Computed values

Q: What does r²SCAN+rVV10 give for hexagonal Ba6 Pb1 Sn2 (space group P-62m, no. 189)?
A: The shear modulus G is 12 GPa and the modulus of elasticity is 32 GPa.

Q: What does r²SCAN give for orthorhombic Al2 La1 Lu1 O6 (space group Pmc2₁, no. 26)?
A: The shear modulus G is 121 GPa and the modulus of elasticity is 304 GPa.

Q: What does GGA-PBE give for IrBe (space group Pm-3m)?
A: The shear modulus G is 134 GPa and the modulus of elasticity is 343 GPa.

Task: estimate the r²SCAN result for cesium silver antimony chloride double perovskite (space group Fm-3m, no. 225).
Answer: shear modulus G 11 GPa and modulus of elasticity 29 GPa

Task: estimate the r²SCAN result for hexagonal ordered Sr₀.₅Ca₀.₅GaAl (space group P-6m2, no. 187).
Answer: shear modulus G 33 GPa and modulus of elasticity 80 GPa

Task: estimate the r²SCAN+rVV10 result for monoclinic Cs1 Mo2 Nb1 S3 (space group P2₁/m, no. 11).
Answer: shear modulus G 18 GPa and modulus of elasticity 46 GPa

Task: estimate the r²SCAN result for ScPtZn (space group Cmcm).
Answer: shear modulus G 53.2 GPa and modulus of elasticity 141 GPa

Q: What does GGA-PBE give for rock-salt LuBi (space group Fm-3m)?
A: The shear modulus G is 33 GPa and the modulus of elasticity is 83 GPa.

Q: What does GGA-PBE give for rhombohedral Al3 Cu1 O6 (space group R3, no. 146)?
A: The shear modulus G is 125 GPa and the modulus of elasticity is 314 GPa.

Task: estimate the r²SCAN result for alpha-lithium aluminate.
Answer: shear modulus G 115.4 GPa and modulus of elasticity 278 GPa

Q: What does r²SCAN+rVV10 give for orthorhombic lithium orthovanadate (Li₃VO₄) (space group Pmn2₁, no. 31)?
A: The shear modulus G is 36 GPa and the modulus of elasticity is 93 GPa.

Q: What does r²SCAN+rVV10 give for BiPd2O4 (space group I41/a)?
A: The shear modulus G is 50 GPa and the modulus of elasticity is 136 GPa.

Task: estimate the r²SCAN+rVV10 result for BaTb2NiO5 (space group Immm).
Answer: shear modulus G 78 GPa and modulus of elasticity 200 GPa

Q: What does r²SCAN+rVV10 give for cubic Au4 Gd3 Mg1 (space group Im-3m, no. 229)?
A: The shear modulus G is 29 GPa and the modulus of elasticity is 79 GPa.

Q: What does r²SCAN give for hexagonal Be2 Ni2 Ta1 Zr1 (space group P-62m, no. 189)?
A: The shear modulus G is 55 GPa and the modulus of elasticity is 148 GPa.

Task: estimate the r²SCAN+rVV10 result for BaTaO2F3 (space group P21).
Answer: shear modulus G 26 GPa and modulus of elasticity 68 GPa